DFT results

crystal; space group; system; method; remark; result
GaSb (space group F-43m) doped with Zn to 1.1×10²¹ cm⁻³ (6.25% substitution of Ga); -; neutral dopant in a periodic supercell, lattice parameters fixed at undoped r2SCAN+rVV10 values, -43m site symmetry; r2SCAN; not checked against measurements; "mean NN distance d_NN of Zn 2.606 Å; Zn offset from the regular lattice position 0.00 Å; average bond length of the replaced host atom before doping 2.643 Å"
a-In–Ga–Zn–O with cation ratio In:Ga:Zn = 1:1:2; -; "In atom (bonded to 6 O; 2.76 Å from the defect) at an O vacancy holding two H (charge +2; as one H on metal and a hydroxyl; the missing O was bonded to 1 Ga and 2 Zn; nearest metals Ga at 1.9 Å, Zn at 2.0 Å, Zn at 2.5 Å, Ga at 3.3 Å and Zn at 3.4 Å)"; HSE06 on r2SCAN geometries; "such values missed their lab check, which had only other elements; a learned potential made the glass"; C_Q(¹¹⁵In) -98 MHz
layered hexagonal phase of GaN with a gadolinium cation fraction of 33.3%, constrained to stay flat; -; epitaxially strained to the (0001) plane of the wurtzite phase at +3% biaxial strain, single Ga₃₂Gd₁₆N₄₈ SQS; r2SCAN+rVV10; -; "mean q_B(Ga) 1.61 e; mean q_B(Gd) 1.89 e; mean q_B(N) -1.71 e"
the reaction Pt(PF3)* → Pt* + PF3* on Si-terminated PtSi(011) (axes b < a < c) precovered with 10.1 Si per nm²; -; 1.58 nm² cell; rev-vdW-DF2; "this method puts whole depositions too far uphill; the surface itself rearranges"; ΔE_rxn (species adsorbed separately) 0.78 eV
porous OSG (SiCOH) with CH3/Si = 2/3 (Si₂₇C₁₈O₄₅H₅₄ cell); -; reaction Si-CH3 + H2S → Si-SH + CH4 of one molecule with one Si-CH3 bond, product configuration for a single 1.84 Å bond chosen for a low saddle-point energy, initial neighbours 3 O and 1 C for the attacked Si, 3 H and 1 Si for the leaving C, angles to the bond at the latter 111°, 111° and 112°; r2SCAN+rVV10; the glass is a bond-switching model; "atoms-in-molecules (AIM) charge on the Si undergoing attack 3.14 e; Bader charge on the S atom of the molecule -0.66 e"
C; Fd-3m; O_C at the 30° Shockley partial, Burgers vector 1/6⟨112⟩, line along ⟨110⟩, glide plane (111), core structure: glide set, with its core atoms paired along the line, one defect per 10.1 Å of line; r2SCAN; -; "d_NN(O), bulk, q = 0 1.42 Å; Lowdin charge of O, bulk defect in charge state 0 -0.28 e; relaxation volume in the bulk, charge state 0 4.3 Å³"
product complex of the gas-phase abstraction Ir(EtCp)(CO)2 + O → Ir(cyclo[C(CHCH3)CHCHCHCH])(CO)2 + OH; -; spin triplet; PW6B95-D3(BJ)//ωB97X-D3(BJ); not checked against measurements; relative enthalpy at 298 K (vs. separated reactants) -122.8 kJ mol⁻¹
In-Ga-O in the amorphous phase (In:Ga at. ratio 3:1); -; O atom (bonded to 3 In and 1 Ga at 2.04 to 2.40 Å), quenched, defect-free, sample ID 5; r2SCAN with semicore states; "such values missed their lab check; a learned potential made the glass"; nuclear quadrupole coupling constant C_Q of ¹⁷O -2.50 MHz
amorphous Ga-Zn oxide (Ga:Zn = 1:1); -; "O atom (bonded to 1 Ga and 3 Zn; 3.31 Å from the defect) at an O vacancy with one H 2.8 Å away (charge -1; as H on metal; the missing O was bonded to 2 Ga and 1 Zn; the metals nearest to the vacant site are Ga at 1.5 Å, Zn at 1.9 Å, Ga at 2.1 Å, Zn at 3.3 Å and Ga at 3.4 Å)"; r2SCAN; "not checked against measurements; a learned potential made the glass; metals trap two of the electrons; without the cell's charged background, about 0.2 eV higher per unit of positive charge; with the core hole its sign may differ"; "initial-state O 1s core-level binding energy shift relative to the O average in the defect-free film 0.05 eV; defect-induced initial-state shift in the O 1s binding energy of the same atom -0.14 eV"
hydroxylated β-Ga2O3(010), with 5.8 terminal OH and 5.8 bridging OH per nm²; -; "O atom (in C2H5O; bonded to C, and to Ga of the surface; accepting an H bond from O) of the adsorbed product of the step OH* + EtOH → OEt* + H2O, coverage 0.73 per nm²"; HSE06 ΔSCF on r2SCAN+rVV10 geometries; "its lab check passed, but had no case like this; the product may have lower forms"; "binding energy E_b of the oxygen 1s level with respect to the vacuum level of the surface without adsorbates (calibrated to one measured line) 536.05 eV; XPS chemical shift of O 1s from the substrate component 0.29 eV"
MgO; Fm-3m; Al on Mg's site next to a vacancy of Mg, charge -1; r2SCAN; -; "average Bader charge of 2 Mg atoms 3.8 Å from the defect center 1.67 e; Bader partial charge q on one magnesium atom lying 4.3 Å from the defect center 1.67 e; average Bader charge of 2 Mg atoms 4.5 Å from the defect center 1.66 e; average Bader charge of 2 Mg atoms 5.3 Å from the defect center 1.66 e"
an O vacancy with Mg in place of Hf beside it near the interface of monoclinic HfO2(001) on amorphous SiO2; -; 0.2 Å into the monoclinic HfO2 from interface 1; HSE06; "one site in one model; the defect moves or rebonds away from this site"; net spin magnetic moment in charge state +2 0.00 Bohr magnetons
6-layer stack of BN in Ab Bc Ca Ab Bc Ab stacking; -; stacking notation starts at the bottom, capitals mark anions; HSE06 on r2SCAN+rVV10 geometries; not checked against measurements; "proportion of the valence-band-edge state localised in layer 6 from the bottom 0.00 %; M-valley conduction band edge E_c relative to the vacuum level on the upper side -1.016 eV; contribution of layer 1 from the bottom to the conduction band minimum 1 %; contribution of layer 2 from the bottom to the conduction band minimum 6 %; contribution of layer 3 from the bottom to the conduction band minimum 18 %; contribution of layer 4 from the bottom to the conduction band minimum 30 %"
initially bare NiSi(010), in the setting Pnma, whose b is the shortest axis, after adsorbing 14.2 S per nm²; -; reaction S(g) → S(surface), 1.13 nm² cell; rev-vdW-DF2//r2SCAN+rVV10; "not checked against measurements; a rebuilt layer, which a real surface needn't reach; the starting surface has a lower form"; mean ΔE_rxn from zero up to this coverage -4.30 eV
Ge₄Se₃S; P-1; rhodium atom occupying a germanium lattice site (RhGe), ordered alloy, 2i site coordinated by 1 S and 2 Se, mean distance 2.53 Å; DD-RSH-CAM; a lower state may be missing; photoluminescence linewidth at room temperature for recombination of a valence-band hole with the defect in charge state -1 0.29 eV
bare CoSi2(111), ending in a Si-Co-Si trilayer; -; "surface Si atom (bonded to 4 Co and 3 Si, and to Hf of the adsorbate; 1.5 Å below the adsorbate-free surface's top heavy atom) beside reacted HfI4 (split into HfI3 (on Co and Si) and I (on Co and Si)), coverage 0.91 per nm²"; PBEsol ΔSCF on r2SCAN+rVV10 geometries; "its lab check passed, but had no case like this; other products may be lower"; "Si 2p3/2 core-level binding energy relative to E_F (calibrated against one experimental peak) 99.50 eV; XPS chemical shift of Si 2p3/2 from the substrate component -0.08 eV"
2×1-reconstructed clean Si(001) surface at −3.0% biaxial in-plane strain; -; reaction Bi (adatom) + Si (top layer) → Bi (top layer) + Si (adatom) (an adatom's exchange into the top layer), 2.22 nm² surface cell; HSE06-D3(BJ)//r2SCAN+rVV10; not checked against measurements; "energy of the products relative to the reactants -0.01 eV; reaction energy to the product at the most stable site found -0.22 eV"
amorphous InGaZnO₄ with 6.9 OH/nm²; -; band of the O-H stretch of OH bonded to two Zn (one mode per cell) at the reacting site before the step O-H* + Si(OEt)4 → O-Si(OEt)3* + EtOH, cell area 1.2 nm²; rev-vdW-DF2; one small patch, and a learned potential made the glass; average interatomic distance in the bonds that stretch 0.972 Å
an extra Rh atom in amorphous GeO2; -; charge -1, mean over cells' lowest sites; r2SCAN; "this method missed its lab check; a learned potential made the glass"; minimum interatomic distance to Rh 1.98 Å
Cu; Fm-3m; Co-S pair (Co on Cu's site and S on Cu's site), 108-site supercell, 3.59 Å apart, on lattice sites 3.57 Å apart, sharing 4 host neighbours; r2SCAN; -; "shortest sulfur-copper distance 2.56 Å; displacement of S from the ideal lattice site 0.01 Å"
H-covered Si(111) (one H on each first-layer Si) after incorporating 3.5 HF units per nm² of surface; -; recoil ejection of F from the surface, F coordinated to 1 Si of the surface, topmost atom 0.28 Å higher, F kicked straight out along the normal, lateral cell area 1.15 nm², 0 K; PBEsol on r2SCAN geometries; the same calculation in r2SCAN missed its lab check on differences between elements' cohesive energies; ΔE for removal of neutral F to infinity (all atoms frozen) 7.06 eV
layered hexagonal GaN alloyed with Ca and Zr (8.33% and 8.33% of the cation sublattice, respectively), flat layers imposed; -; epitaxially strained to the (0001) plane of the wurtzite phase at 0% biaxial strain, single Ga₄₀Ca₄Zr₄N₄₈ SQS; r2SCAN+rVV10; not checked against measurements; "lattice constant a 3.266 Å; cell parameter c 5.012 Å"
In-Ga-O in the amorphous phase (In:Ga at. ratio 1:2); -; "In atom (bonded to 5 O; 1.99 Å from the defect) at an O vacancy (charge +2; the missing O was bonded to 2 In and 2 Ga; nearest metals In at 2.0 Å, Ga at 2.3 Å, Ga at 2.4 Å, In at 2.5 Å and In at 3.5 Å)"; r2SCAN; "such values missed their lab check, which had only other elements; a learned potential made the glass; the sign means little, as η is near 1"; "C_Q(¹¹⁵In) 233 MHz; EFG asymmetry parameter η 0.99"
third transition state for hydrolysis of the Si-O bond of SiF₃-OSi(OH)F₂, a cluster model of SiO₂, by water assisted by H₃PO₄ in aqueous solution; -; "3 further explicit waters, etchant at 1 mol/L, associative path; at this point: H transfer"; ωB97M-V/SMD//B3LYP-D4; -; "Si(central)–O(leaving) Wiberg index 0.38; IAO partial charge of the central Si 2.03 e; partial charge on the leaving oxygen from intrinsic atomic orbital analysis -0.91 e"